PET-OMat-S (machine-learned potential) run on LaGe2NbO8 (space group #119) finished: cell volume per atom = 13 Å³/atom